VNi2Si2 (I4/mmm) by SevenNet-l3i5 (machine-learned potential) -> C11 151.4 GPa, C12 179.0 GPa, C13 163.5 GPa, C33 293.5 GPa, C44 14.79 GPa
Pb2HfZrO6 (P4/mmm) by DFT-HSE06 (remark: doubtful: it includes the strain energy of another functional's geometry) -> E_form -2.6 eV/atom
monoclinic ordered TlAlSe1.5S0.5 (Pm) by DFT-PBEsol -> direction-averaged hole mass mh (harmonic mean) 0.864 m_e, median of the optical transition energies 4.714 eV
W2Mn3Au (P63/mmc) by DFT-PBEsol -> density ρ 15.40 g/cc, average nearest-neighbour interatomic distance 2.429 Å, lattice parameter a 4.749 Å, unit-cell parameter c 8.055 Å, mean W-site bond distance (CN = 16) 2.844 Å
tetragonal KSrSb (potassium strontium antimonide) (P4/nmm) by PET-OMAD-S+D3(BJ) (machine-learned potential) -> average volume per atom 40 Å^3/atom
hexagonal ordered NaSe0.5S0.5 (P63mc), +1.6% biaxial strain in the (10-10) plane by DFT-r2SCAN -> direction-averaged hole mass mh (harmonic mean) 0.807 m_e, energy difference ΔE with respect to the unstrained lattice 1.533 meV atom⁻¹, mean in-plane stress (negative in compression) 0.708 GPa
tetragonal intermetallic Ti6ZnSn (P4/mmm), +1.5% biaxial strain in the (001) plane, other dimensions held by DFT-r2SCAN -> calculated band-gap energy 0.0 eV
cubic intermetallic La3Cu3Bi4 (I-43d) by DFT-PBEsol -> average volume per atom 25 Å^3/atom